At the rev-vdW-DF2//r2SCAN+rVV10 level, the reaction [C2H3O2]* + Ru(PhEt)(Et-chd) → [C2H3O2]Ru(PhEt)* + Et-chd (Ru(PhEt)(Et-chd) = (1-ethyl-1,4-cyclohexadiene)(ethylbenzene)ruthenium) at a full inhibitor layer of acetic acid (bound by AcOH + OH* → C2H3O2* + H2O; 3.4 per nm²), less one molecule per cell, on non-crystalline SiO2 with 4.1 surface OH groups per square nanometer (A = 1.45 nm² per cell) (remark: not checked against measurements; from a constrained structure, not a true saddle; one patch of a glass that a learned potential made; the products lie above the transition state; the slab has a lower form) shows a transition-state energy (relative to the separated reactants) of 1.71 eV.

At the rev-vdW-DF2//r2SCAN+rVV10 level, the reaction MoCl5 → MoCl4* + Cl* at a full inhibitor layer of benzotriazole (bound by benzotriazole → C6H5N3*; 2.0 per nm²), less one molecule per cell, on clean W(110) (A = 1.48 nm² per cell) (remark: not checked against measurements) shows a transition-state energy (relative to the separated reactants) of -5.99 eV, an activation barrier (from the adsorbed state) of 0.21 eV, a shift of the transition-state energy by the inhibitor (inhibited less uninhibited surface, each at its best site) of 0.15 eV and a reaction energy (from the separated reactants to the adsorbed products) of -6.10 eV.

According to r2SCAN+rVV10, the reaction HfCp(OMe)3 → Hf(C5H5)(OMe)2* + OMe* (HfCp(OMe)3 = (cyclopentadienyl)trimethoxohafnium) at a full inhibitor layer of acetic acid (bound by AcOH → C2H3O2* + ½ H2; 7.6 per nm²) on clean Ru(0001) (A = 1.57 nm² per cell) (remark: not checked against measurements; from a constrained structure, not a true saddle; the inhibitors move aside, over an unknown barrier) has a transition-state energy (relative to the separated reactants) of 3.55 eV, an activation barrier (from the adsorbed state) of 4.10 eV and a shift of the transition-state energy by the inhibitor (inhibited less uninhibited surface, each at its best site) of 5.99 eV.

At the HSE06-D3(BJ)//r2SCAN+rVV10 level, the reaction O-H* + Mo(PhEt)2 → O-Mo(PhEt)(PhEt·H)* (Mo(PhEt)2 = bis(ethylbenzene)molybdenum) at a full inhibitor layer of ethanol (bound by EtOH + OH* → C2H5O* + H2O; 5.4 per nm²), less one molecule per cell, on amorphous Al2O3 with 7.2 OH per nm² (1.11 nm² cell) (remark: not checked against measurements; a spectator ligand has slipped on or left its metal; an unconfirmed saddle; one patch of a glass that a learned potential made; the slab has a lower form) shows a transition-state energy (relative to the separated reactants) of 1.85 eV and a shift of the transition-state energy by the inhibitor (inhibited less uninhibited surface, each at its best site) of 1.49 eV.

At the optB88-vdW//r2SCAN+rVV10 level, the reaction [C11H19O2]* + HfCl4 → Cl* + [C11H19O2]HfCl3 at a full inhibitor layer of 2,2,6,6-tetramethyl-3,5-heptanedione (enol) (bound by Hthd + NH2* → C11H19O2* + NH3; 1.7 per nm²) on amorphous Si3N4 with surface densities of 4.3 NH2 and 4.3 NH per nm² (A = 1.16 nm² per cell) (remark: not checked against measurements; from a constrained structure, not a true saddle; its edge-sharing tetrahedra may be unusually reactive; one patch of a glass that a learned potential made; the slab has a lower form) shows a transition-state energy (relative to the separated reactants) of 2.76 eV and an activation barrier (from the adsorbed state) of 3.32 eV.

At the optB88-vdW//r2SCAN+rVV10 level, the reaction MoO2Cl2 → MoO2Cl* + Cl* at a full inhibitor layer of diethyl sulfide (bound by Et2S → C2H5S* + C2H5*; 2.2 per nm²) on bare (100) face of TiN (A = 1.78 nm² per cell) (remark: not checked against measurements; its electronic state is in doubt) shows a transition-state energy (relative to the separated reactants) of -1.77 eV, an activation barrier (from the adsorbed state) of 1.00 eV and a shift of the transition-state energy by the inhibitor (inhibited less uninhibited surface, each at its best site) of 1.71 eV.